Simulation summary

Calculations on HgScAlSe2Te2 [C2, monoclinic] (with the lattice vectors of HgAlGaSe2Te2) with evGW0@r2SCAN yield a calculated energy band gap of 2.01 eV. Calculations on copper cadmium germanium sulfide [P1, triclinic] with SCAN0 yield a calculated energy band gap of 2.43 eV. Measurements on Cu2CdGeS4 (orthorhombic, Pmn21) find a band gap of 2.05 eV. Calculations on Te2Se [R3m, rhombohedral] with r2SCAN+D3(BJ) yield a calculated energy band gap of 0.60 eV. With DFT-PBEsol, we obtain for PbTa7O9 [P4/mmm] a calculated energy band gap of 0.00 eV.